DFT results

rutile (O$_2$Ti), Ag$_{\mathrm{Ti}}$ defect, N↑ − N↓ equivalent to 1 μB at q = 0 and 0 μB at q = -1, higher-lying local minimum at q = 0; HISS (remark: the spin is unsure; depends on the cell's size); mass-weighted displacement ΔQ between the charge states (0/-1) 1.13 amu^½ Å; largest displacement of an atom between the charge states (0/-1) 0.13 Å
rupture of the Si–N bond of Si(OH)$_3$-NHSiH$_3$ (a molecular model of silicon nitride) by the HF$_2$⁻ anion together with the NH$_4$⁺ cation in water, 1 M pre-complexed etchant, +3 explicit H2O, associative route; PBE0-D3(BJ)/SMD//B3LYP-D4 (remark: this method missed its lab check; the change with temperature is unreliable; ωB97M-V's Si-N barriers are far below those from measured etch rates); log10 of the Eyring rate per bond in s⁻¹ (80 °C, 1 mol/L of preassociated etchant) 3.5
AbA/BcB/AbA/BaB/AbA-stacked 5-layer WS$_2$, stacking sequence read from the bottom up, capital letters denote anions; LDA (remark: not checked against measurements); mean electrostatic potential at layer 2's atoms minus layer 1's (from the bottom) -65.7 mV; mean electrostatic potential at layer 3's atoms minus layer 2's (from the bottom) 76.6 mV; mean electrostatic potential at layer 4's atoms minus layer 3's (from the bottom) -0.3 mV; mean electrostatic potential at layer 5's atoms minus layer 4's (from the bottom) -11.8 mV
substitutional fluorine impurity (F_O) in amorphous InGaZnO$_4$ prepared by melt quenching at 270 K/ps, nearest neighbors of the original O atom: Ga (1.88 Å), In (2.18 Å), Ga (2.22 Å), In (2.30 Å), E$_F$ = E$_C$, vs. ½F$_2$ and ½O$_2$; HSE06 (relaxed in HSE06) (remark: a learned potential made the glass; not checked against measurements; one site in one model; may include the glass's own relaxation; includes a lasting rearrangement of the glass); formation energy (charge -1) 0.16 eV
the gas-phase dissociative ionization e⁻ + Mg(SiH3)Cl → Mg(SiH3) + Cl⁺ + 2 e⁻; B2GP-PLYP-D3(BJ)//ωB97X-D3(BJ) (remark: not checked against measurements); thermochemical threshold energy at 0 K 17.67 eV
monoclinic HfO$_2$, Na$_{\mathrm{Hf}}$ defect, net magnetization 0 μB (q = -1), 1 μB (q = -2); HISS (remark: one charge is never the lowest (negative U); from an extrapolated curve; such values missed their lab check); relaxation energy (charge -1, from the geometry of charge -2) 3.42 eV
Heusler Ag$_2$InLi; r²SCAN + Boltzmann transport with electron-phonon scattering (remark: this method missed its lab check on Hall coefficients for a constant mean free path); ordinary weak-field Hall coefficient at 295 K (negative if electron-like) 0.598 ×10⁻¹⁰ m³/C; phonon-limited Hall mobility at 295 K 8.1 cm²/(V s)
a Si dangling bond (backed by two Ge and one Si) near the interface of HfO2/SiO2 on Si0.75Ge0.25(001) strained to Si, 0.6 Å into the Si0.75Ge0.25 from interface 4, the lower (001) face of Si0.75Ge0.25 against SiO2, total charge 0, reaction: Si• + H2 → Si-H + H; LC-ωPBE (remark: one path at one site in one model; the released atom ends up bonded, not free; an end point may not be fully relaxed; the path dips below its end; the same calculation in HSE06 missed its lab check); reaction energy (final less initial state) 0.72 eV